Task: estimate the scalar-relativistic r2SCAN result for a homonuclear pair of neutral silicon atoms in isolation (unrestricted formalism, lowest electronic state obtained).
Answer: ⟨S**2⟩ at r = 1.5 Å 0.00, ⟨S**2⟩ at r = 1.6 Å 0.00, ⟨S**2⟩ at r = 1.8 Å 2.01 and ⟨S**2⟩ at r = 2 Å 2.01

Q: What does scalar-relativistic r2SCAN give for an isolated neutral Br–Tc atom pair (unrestricted formalism, lowest electronic state obtained)?
A: The ⟨S**2⟩ at r = 2.2 Å is 6.02.

Task: estimate the scalar-relativistic r2SCAN result for an isolated pair of neutral Ta and Tl atoms (lowest electronic state found, spin-unrestricted).
Answer: ⟨S**2⟩ at r = 1.6 Å 6.07, ⟨S**2⟩ at r = 1.8 Å 6.11, ⟨S**2⟩ at r = 2 Å 12.01, ⟨S**2⟩ at r = 2.2 Å 12.01, ⟨S**2⟩ at r = 2.4 Å 12.01 and ⟨S**2⟩ at r = 2.6 Å 6.06

Q: What does scalar-relativistic r2SCAN give for an isolated neutral Ar–Zr atom pair (unrestricted formalism, lowest electronic state obtained)?
A: The ⟨S**2⟩ at r = 1.2 Å is 1.00, the ⟨S**2⟩ at r = 1.3 Å is 1.01, the ⟨S**2⟩ at r = 1.4 Å is 1.01, the ⟨S**2⟩ at r = 1.5 Å is 1.01, the ⟨S**2⟩ at r = 1.6 Å is 2.36 and the ⟨S**2⟩ at r = 1.8 Å is 2.41.

Q: What does scalar-relativistic r2SCAN give for an isolated neutral Be–B atom pair (unrestricted formalism, lowest electronic state obtained)?
A: The ⟨S**2⟩ at r = 0.6 Å is 0.76, the ⟨S**2⟩ at r = 0.7 Å is 0.77, the ⟨S**2⟩ at r = 0.8 Å is 0.78, the ⟨S**2⟩ at r = 0.9 Å is 0.78, the ⟨S**2⟩ at r = 1 Å is 0.77 and the ⟨S**2⟩ at r = 1.1 Å is 3.76.

Q: What does scalar-relativistic r2SCAN give for an isolated neutral Ar–Ge atom pair (unrestricted formalism, lowest electronic state obtained)?
A: The ⟨S**2⟩ at r = 1.1 Å is 2.01, the ⟨S**2⟩ at r = 1.2 Å is 2.01, the ⟨S**2⟩ at r = 1.3 Å is 2.01, the ⟨S**2⟩ at r = 1.4 Å is 2.01, the ⟨S**2⟩ at r = 1.5 Å is 2.01 and the ⟨S**2⟩ at r = 1.6 Å is 2.01.

Task: estimate the scalar-relativistic r2SCAN result for an isolated pair of neutral H and Co atoms (lowest electronic state found, spin-unrestricted).
Answer: ⟨S**2⟩ at r = 0.05 Å 2.00, ⟨S**2⟩ at r = 0.07 Å 2.00, ⟨S**2⟩ at r = 0.1 Å 2.00, ⟨S**2⟩ at r = 0.125 Å 2.00, ⟨S**2⟩ at r = 0.15 Å 2.00 and ⟨S**2⟩ at r = 0.2 Å 2.00

Q: What does scalar-relativistic r2SCAN give for an isolated neutral Ne–Xe atom pair (unrestricted formalism, lowest electronic state obtained)?
A: The ⟨S**2⟩ at r = 0.2 Å is 2.00, the ⟨S**2⟩ at r = 0.25 Å is 2.00, the ⟨S**2⟩ at r = 0.3 Å is 2.01, the ⟨S**2⟩ at r = 0.35 Å is 2.00, the ⟨S**2⟩ at r = 0.4 Å is 2.00 and the ⟨S**2⟩ at r = 0.45 Å is 2.00.

Task: estimate the scalar-relativistic r2SCAN result for an isolated pair of neutral Cr and As atoms (lowest electronic state found, spin-unrestricted).
Answer: ⟨S**2⟩ at r = 1.2 Å 8.78, ⟨S**2⟩ at r = 1.3 Å 8.78, ⟨S**2⟩ at r = 1.4 Å 3.81, ⟨S**2⟩ at r = 1.5 Å 3.84, ⟨S**2⟩ at r = 1.6 Å 3.91 and ⟨S**2⟩ at r = 1.8 Å 4.22

Task: estimate the scalar-relativistic r2SCAN result for an isolated pair of neutral Ni and Ba atoms (lowest electronic state found, spin-unrestricted).
Answer: ⟨S**2⟩ at r = 0.3 Å 0.00, ⟨S**2⟩ at r = 0.35 Å 0.00, ⟨S**2⟩ at r = 0.4 Å 0.00, ⟨S**2⟩ at r = 0.45 Å 6.01, ⟨S**2⟩ at r = 0.5 Å 6.00 and ⟨S**2⟩ at r = 0.6 Å 1.01

Task: estimate the scalar-relativistic r2SCAN result for an isolated neutral Sc–Lu atom pair (unrestricted formalism, lowest electronic state obtained).
Answer: ⟨S**2⟩ at r = 2.2 Å 6.03 and ⟨S**2⟩ at r = 2.4 Å 6.04

Q: What does scalar-relativistic r2SCAN give for an isolated neutral Hf–Bi atom pair (unrestricted formalism, lowest electronic state obtained)?
A: The ⟨S**2⟩ at r = 1.6 Å is 0.96, the ⟨S**2⟩ at r = 1.8 Å is 1.14, the ⟨S**2⟩ at r = 2 Å is 0.84, the ⟨S**2⟩ at r = 2.2 Å is 0.77 and the ⟨S**2⟩ at r = 2.4 Å is 0.79.

Q: What does scalar-relativistic r2SCAN give for an isolated neutral Cd–W atom pair (unrestricted formalism, lowest electronic state obtained)?
A: The ⟨S**2⟩ at r = 2.6 Å is 12.02.

Task: estimate the scalar-relativistic r2SCAN result for an isolated neutral K–Ti atom pair (unrestricted formalism, lowest electronic state obtained).
Answer: ⟨S**2⟩ at r = 1.1 Å 3.76, ⟨S**2⟩ at r = 1.2 Å 3.76, ⟨S**2⟩ at r = 1.3 Å 3.76, ⟨S**2⟩ at r = 1.4 Å 3.76, ⟨S**2⟩ at r = 1.5 Å 3.77 and ⟨S**2⟩ at r = 1.6 Å 3.77

Q: What does scalar-relativistic r2SCAN give for a homonuclear pair of neutral barium atoms in isolation (unrestricted formalism, lowest electronic state obtained)?
A: The ⟨S**2⟩ at r = 0.35 Å is 1.01, the ⟨S**2⟩ at r = 0.4 Å is 2.00, the ⟨S**2⟩ at r = 0.45 Å is 2.00, the ⟨S**2⟩ at r = 0.5 Å is 0.00, the ⟨S**2⟩ at r = 0.6 Å is 0.00 and the ⟨S**2⟩ at r = 0.7 Å is 1.00.

Task: estimate the scalar-relativistic r2SCAN result for an isolated pair of neutral Ne and Sc atoms (lowest electronic state found, spin-unrestricted).
Answer: ⟨S**2⟩ at r = 2.6 Å 1.23, ⟨S**2⟩ at r = 2.8 Å 1.23, ⟨S**2⟩ at r = 3 Å 1.22 and ⟨S**2⟩ at r = 3.25 Å 1.22

Q: What does scalar-relativistic r2SCAN give for an isolated neutral Be–Tl atom pair (unrestricted formalism, lowest electronic state obtained)?
A: The ⟨S**2⟩ at r = 0.15 Å is 0.76, the ⟨S**2⟩ at r = 0.2 Å is 0.76, the ⟨S**2⟩ at r = 0.25 Å is 0.76, the ⟨S**2⟩ at r = 0.3 Å is 0.76, the ⟨S**2⟩ at r = 0.35 Å is 0.76 and the ⟨S**2⟩ at r = 0.4 Å is 0.76.

Q: What does scalar-relativistic r2SCAN give for an isolated neutral Sr–Xe atom pair (unrestricted formalism, lowest electronic state obtained)?
A: The ⟨S**2⟩ at r = 3.75 Å is 0.00, the ⟨S**2⟩ at r = 4 Å is 0.00 and the ⟨S**2⟩ at r = 4.4 Å is 0.00.

Q: What does scalar-relativistic r2SCAN give for an isolated neutral Si–Sn atom pair (unrestricted formalism, lowest electronic state obtained)?
A: The ⟨S**2⟩ at r = 0.7 Å is 0.00, the ⟨S**2⟩ at r = 0.8 Å is 0.00, the ⟨S**2⟩ at r = 0.9 Å is 0.00, the ⟨S**2⟩ at r = 1 Å is 0.00, the ⟨S**2⟩ at r = 1.1 Å is 0.00 and the ⟨S**2⟩ at r = 1.2 Å is 0.00.

Task: estimate the scalar-relativistic r2SCAN result for an isolated neutral H–Cr atom pair (unrestricted formalism, lowest electronic state obtained).
Answer: ⟨S**2⟩ at r = 0.05 Å 8.78, ⟨S**2⟩ at r = 0.07 Å 8.78, ⟨S**2⟩ at r = 0.1 Å 8.77, ⟨S**2⟩ at r = 0.125 Å 8.76, ⟨S**2⟩ at r = 0.15 Å 8.75 and ⟨S**2⟩ at r = 0.2 Å 8.75

Task: estimate the scalar-relativistic r2SCAN result for an isolated pair of neutral Si and Rb atoms (lowest electronic state found, spin-unrestricted).
Answer: ⟨S**2⟩ at r = 0.5 Å 3.76, ⟨S**2⟩ at r = 0.6 Å 8.75, ⟨S**2⟩ at r = 0.7 Å 3.76, ⟨S**2⟩ at r = 0.8 Å 3.77, ⟨S**2⟩ at r = 0.9 Å 3.77 and ⟨S**2⟩ at r = 1 Å 3.78

Q: What does scalar-relativistic r2SCAN give for an isolated neutral Ca–Pd atom pair (unrestricted formalism, lowest electronic state obtained)?
A: The ⟨S**2⟩ at r = 2 Å is 0.00.

Task: estimate the scalar-relativistic r2SCAN result for an isolated pair of neutral Ar and I atoms (lowest electronic state found, spin-unrestricted).
Answer: ⟨S**2⟩ at r = 1.2 Å 0.75, ⟨S**2⟩ at r = 1.3 Å 0.75, ⟨S**2⟩ at r = 1.4 Å 0.75, ⟨S**2⟩ at r = 1.5 Å 0.75, ⟨S**2⟩ at r = 1.6 Å 0.75 and ⟨S**2⟩ at r = 1.8 Å 0.75

Task: estimate the scalar-relativistic r2SCAN result for an isolated pair of neutral C and Ca atoms (lowest electronic state found, spin-unrestricted).
Answer: ⟨S**2⟩ at r = 1.4 Å 0.00, ⟨S**2⟩ at r = 1.5 Å 0.00, ⟨S**2⟩ at r = 1.6 Å 0.00, ⟨S**2⟩ at r = 1.8 Å 2.01 and ⟨S**2⟩ at r = 2 Å 6.00